crystal & symmetry & method & result \\
\hline
triclinic IrTe2 & P-1 & r2SCAN+rVV10 & average Bader volume of Ir 20.1 Å³; average Bader volume of Te 26.4 Å³ \\
Pd$_{3}$Ag$_{2}$Al & #65 & r2SCAN & average Bader volume of Pd 18.1 Å³; average Bader volume of Ag 16.0 Å³; average Bader volume of Al 6.3 Å³ \\
Zr6RuBi2 & P-62m & r2SCAN & average Bader volume of Zr 18.5 Å³; average Bader volume of Ru 27.6 Å³; average Bader volume of Bi 32.4 Å³ \\
Gd$_{2}$Co$_{3}$Ga$_{9}$ & #63 & r2SCAN & average Bader volume of Gd 16.8 Å³; average Bader volume of Co 14.3 Å³; average Bader volume of Ga 15.7 Å³ \\
Fr$_{2}$NaAlAs$_{2}$ & #72 & r2SCAN+rVV10 & average Bader volume of Fr 42.8 Å³; average Bader volume of Na 9.8 Å³; average Bader volume of Al 8.3 Å³; average Bader volume of As 43.1 Å³ \\
Au$_{12}$Zn$_{6}$Ge & #148 & r2SCAN & average Bader volume of Au 19.0 Å³; average Bader volume of Zn 11.7 Å³; average Bader volume of Ge 15.6 Å³ \\
FeTe$_{2}$O$_{5}$ & #33 & r2SCAN+U & average Bader volume of Fe 9.9 Å³; average Bader volume of Te 17.6 Å³; average Bader volume of O 15.0 Å³ \\
(H$_{3}$O)LiSO$_{4}$ & #33 & r2SCAN & average Bader volume of Li 3.2 Å³; average Bader volume of H 1.3 Å³; average Bader volume of S 3.5 Å³; average Bader volume of O 17.2 Å³ \\
MoCrGaC & #187 & r2SCAN & average Bader volume of Mo 13.7 Å³; average Bader volume of Cr 9.8 Å³; average Bader volume of Ga 16.8 Å³; average Bader volume of C 9.7 Å³ \\
LiHSeO$_{3}$ & #19 & r2SCAN & average Bader volume of Li 3.1 Å³; average Bader volume of H 1.5 Å³; average Bader volume of Se 17.1 Å³; average Bader volume of O 17.4 Å³ \\
Zr$_{3}$Co$_{2}$Rh & #123 & r2SCAN & average Bader volume of Zr 14.2 Å³; average Bader volume of Co 18.6 Å³; average Bader volume of Rh 21.8 Å³ \\
FeNi$_{3}$ & #62 & r2SCAN & average Bader volume of Fe 10.3 Å³; average Bader volume of Ni 11.0 Å³ \\
CsTlWS$_{4}$ & #11 & r2SCAN+rVV10 & average Bader volume of Cs 36.3 Å³; average Bader volume of Tl 30.6 Å³; average Bader volume of W 15.0 Å³; average Bader volume of S 32.4 Å³ \\
Co(PF$_{6}$)$_{2}$ & #2 & r2SCAN+U+rVV10 & average Bader volume of Co 9.2 Å³; average Bader volume of P 2.2 Å³; average Bader volume of F 12.5 Å³ \\
SrZnNi(PO$_{4}$)$_{2}$ & #2 & r2SCAN+U & average Bader volume of Sr 17.0 Å³; average Bader volume of Zn 9.7 Å³; average Bader volume of Ni 8.9 Å³; average Bader volume of P 2.8 Å³; average Bader volume of O 14.0 Å³ \\
Ni$_{2}$RuRh$_{2}$ & #164 & r2SCAN & average Bader volume of Ni 11.4 Å³; average Bader volume of Ru 13.0 Å³; average Bader volume of Rh 13.7 Å³ \\
CrThS$_{3}$ & #62 & r2SCAN & average Bader volume of Cr 11.1 Å³; average Bader volume of Th 20.0 Å³; average Bader volume of S 24.3 Å³ \\
ZrPdGa & #62 & r2SCAN & average Bader volume of Zr 14.6 Å³; average Bader volume of Pd 21.8 Å³; average Bader volume of Ga 16.4 Å³ \\
Ti5CuSn3 & P63/mcm & r2SCAN & average Bader volume of Ti 12.2 Å³; average Bader volume of Cu 17.3 Å³; average Bader volume of Sn 27.5 Å³ \\
Ce3RuSn6 & Cmcm & r2SCAN & average Bader volume of Ce 23.1 Å³; average Bader volume of Ru 22.3 Å³; average Bader volume of Sn 29.3 Å³ \\
Sc$_{4}$AgGa$_{3}$ & #123 & r2SCAN & average Bader volume of Sc 12.2 Å³; average Bader volume of Ag 25.6 Å³; average Bader volume of Ga 25.9 Å³ \\
KCd(OCN)$_{3}$ & #62 & r2SCAN & average Bader volume of K 19.2 Å³; average Bader volume of Cd 15.1 Å³; average Bader volume of C 6.4 Å³; average Bader volume of O 19.5 Å³; average Bader volume of N 17.8 Å³ \\
KGaBr$_{4}$ & #161 & r2SCAN+rVV10 & average Bader volume of K 22.3 Å³; average Bader volume of Ga 12.4 Å³; average Bader volume of Br 39.9 Å³ \\
(S$_{8}$)$_{3}$(AsI$_{3}$) & #160 & r2SCAN+rVV10 & average Bader volume of As 23.2 Å³; average Bader volume of S 25.1 Å³; average Bader volume of I 44.4 Å³ \\
C12H9N3O2S & P-1 & r2SCAN+rVV10 & average Bader volume of C 9.4 Å³; average Bader volume of H 6.0 Å³; average Bader volume of O 13.1 Å³; average Bader volume of N 14.5 Å³; average Bader volume of S 34.1 Å³ \\
CrGePO & #129 & r2SCAN & average Bader volume of Cr 12.6 Å³; average Bader volume of Ge 17.7 Å³; average Bader volume of P 23.9 Å³; average Bader volume of O 14.8 Å³ \\
Ag$_{2}$NiF$_{4}$ & #55 & r2SCAN+U & average Bader volume of Ag 17.5 Å³; average Bader volume of Ni 8.7 Å³; average Bader volume of F 11.6 Å³ \\
Hf$_{2}$ZrPd$_{4}$Si$_{4}$ & #71 & r2SCAN & average Bader volume of Hf 13.3 Å³; average Bader volume of Zr 15.4 Å³; average Bader volume of Pd 17.8 Å³; average Bader volume of Si 15.5 Å³ \\
CaEu2(BO3)2 & C2/m & r2SCAN & average Bader volume of Ca 11.1 Å³; average Bader volume of Eu 17.9 Å³; average Bader volume of B 1.6 Å³; average Bader volume of O 14.4 Å³ \\
BaNi$_{3}$Sn$_{2}$ & #194 & r2SCAN & average Bader volume of Ba 29.3 Å³; average Bader volume of Ni 14.9 Å³; average Bader volume of Sn 25.4 Å³ \\
Ag$_{7}$Zr$_{6}$F$_{31}$ & #148 & r2SCAN & average Bader volume of Ag 18.4 Å³; average Bader volume of Zr 9.3 Å³; average Bader volume of F 11.7 Å³ \\
MnRuIr$_{2}$ & #123 & r2SCAN & average Bader volume of Mn 9.2 Å³; average Bader volume of Ru 13.6 Å³; average Bader volume of Ir 16.1 Å³ \\